Methoxo(methyl)bis(methylcyclopentadienyl)hafnium adsorbed on a full inhibitor layer of 3-hexyne (bound by hexyne → C6H9* + ½ H2; 3.2 per nm²) on pristine Ru(0001) (surface cell area 1.57 nm², p = 10 Pa) was studied in transition-state theory on r²SCAN+rVV10 (remark: not checked against measurements; with estimated vibrations), where its log10 of the equilibrium fractional coverage of the molecular (non-dissociated) precursor state at 250 °C, ignoring its reactions equals -8.7.
Tricarbonyl(trimethylenemethane)ruthenium adsorbed on a full inhibitor layer of acetic acid (bound by AcOH + OH* → C2H3O2* + H2O; 4.5 per nm²) on hydroxylated m-ZrO2(-111) with 4.5 × 10¹⁴ bridging OH/cm² (surface cell area 1.33 nm², p = 10 Pa) was studied in transition-state theory on optB88-vdW//r²SCAN+rVV10 (remark: not checked against measurements; with estimated vibrations), where its log10 of the equilibrium fractional coverage of the molecular (non-dissociated) precursor state at 250 °C, ignoring its reactions equals -5.4.
Octylphosphonic acid adsorbed on a-Al2O3 with an OH site density of 7.2 sites/nm² (surface cell area 2.22 nm², p = 10 Pa) was studied in transition-state theory on r²SCAN+rVV10 (remark: not checked against measurements; includes a surface proton's move; one patch of a glass that a learned potential made; the slab has a lower form), where its log10 of the equilibrium fractional coverage of the molecular (non-dissociated) precursor state at 250 °C, ignoring its reactions equals 0.0.
Within transition-state theory on rev-vdW-DF2//r²SCAN+rVV10, MoCl5 adsorbed on a full inhibitor layer of bis(dimethylamino)dimethylsilane (bound by SiMe2(NMe2)2 + H* → SiC4H12N* + C2H7N; 1.4 per nm²) on Cu2O(100) with 5.6 bridging OH per nm² (a model of copper's native oxide) (1.43 nm² cell, gas at 10 Pa) (remark: not checked against measurements; with estimated vibrations) is found to have a log10 of the equilibrium fractional coverage of the molecular (non-dissociated) precursor state at 400 °C, ignoring its reactions of -1.7.
PH3 adsorbed on methyl-functionalized amorphous SiO2 (model of SiOCH) with 2.8 Si-CH3/nm² and 1.4 OH/nm² (surface cell area 1.45 nm², p = 10 Pa) was studied in transition-state theory on optB88-vdW//r²SCAN+rVV10 (remark: not checked against measurements; one patch of a glass that a learned potential made; the slab may have a lower form), where its log10 of the equilibrium fractional coverage of the molecular (non-dissociated) precursor state at 250 °C, ignoring its reactions equals -6.1.
Within transition-state theory on optB88-vdW//r²SCAN+rVV10, H2 adsorbed on a full inhibitor layer of ethanol (bound by EtOH → C2H5O* + ½ H2; 5.9 per nm²) on bare Mo(110) (1.54 nm² cell, gas at 10 Pa) (remark: r2SCAN+rVV10 missed its lab check on layers' densities and losses; the reference surface relaxed to a lower form) is found to have a log10 of the equilibrium fractional coverage of the molecular (non-dissociated) precursor state at 250 °C, ignoring its reactions of -6.6.
TaCl5 adsorbed on a full inhibitor layer of (dimethylamino)trimethylsilane (bound by SiMe3(NMe2) → SiC5H14N* + ½ H2; 2.0 per nm²) on bare W(110) (1.48 nm² cell, gas at 10 Pa) was studied in transition-state theory on rev-vdW-DF2//r²SCAN+rVV10 (remark: not checked against measurements; it binds more strongly between the inhibitors; with estimated vibrations), where its log10 of the equilibrium fractional coverage of the molecular (non-dissociated) precursor state at 400 °C, ignoring its reactions equals -10.4.
(dimethylamino)trimethylsilane adsorbed on hydroxylated rutile SnO2(110), with 4.7 terminal OH and 4.7 bridging OH per nm² (surface cell area 1.29 nm², p = 10 Pa) was studied in transition-state theory on r²SCAN+rVV10 (remark: not checked against measurements; a lower, reacted state exists; sensitive to the slab's thickness), where its log10 of the equilibrium fractional coverage of the molecular (non-dissociated) precursor state at 250 °C, ignoring its reactions equals -6.8.
Within transition-state theory on optB88-vdW//r²SCAN+rVV10, bis(dimethylamino)dimethylsilane adsorbed on clean (001) surface of C54-TiSi2 (surface cell area 1.57 nm², p = 10 Pa) (remark: not checked against measurements; the slab has a lower form) is found to have a log10 of the equilibrium fractional coverage of the molecular (non-dissociated) precursor state at 250 °C, ignoring its reactions of -3.5.
Bis(cyclopentadienyl)dimethylhafnium adsorbed on a full inhibitor layer of acetylacetone (enol) (bound by Hacac + OH* → C5H7O2* + H2O; 3.3 per nm²) on amorphous HfO2 with 6.7 OH per nm² (1.19 nm² cell, gas at 10 Pa) was studied in transition-state theory on HSE06-D3(BJ)//r²SCAN+rVV10 (remark: not checked against measurements; one patch of a glass that a learned potential made; with estimated vibrations), where its log10 of the equilibrium fractional coverage of the molecular (non-dissociated) precursor state at 250 °C, ignoring its reactions equals -8.1.
Within transition-state theory on r²SCAN+rVV10, MoCl5 adsorbed on pristine Cu(111) (surface cell area 0.88 nm², p = 10 Pa) is found to have a log10 of the equilibrium fractional coverage of the molecular (non-dissociated) precursor state at 250 °C, ignoring its reactions of 0.0.
Within transition-state theory on optB88-vdW//r²SCAN+rVV10, HfCl4 adsorbed on a full inhibitor layer of (dimethylamino)trimethylsilane (bound by SiMe3(NMe2) + H* → SiC3H9* + C2H7N; 2.0 per nm²) on β-Si3N4(0001) with 6.0 OH and 6.0 NH per nm² (1.50 nm² cell, gas at 10 Pa) (remark: not checked against measurements; the slab has a lower form; with estimated vibrations) is found to have a log10 of the equilibrium fractional coverage of the molecular (non-dissociated) precursor state at 250 °C, ignoring its reactions of -9.2.